Ta₄V₆PbSi [P-3m1, #164], on the lattice of Ta4V6GeSi / MS2 / DOS within ~0.4 eV of EF 0.990 states/eV per atom
NbRu₃O₈ [C2/m, #12] / BEEF-vdW / DOS within ~0.4 eV of EF 0.758 states/eV per atom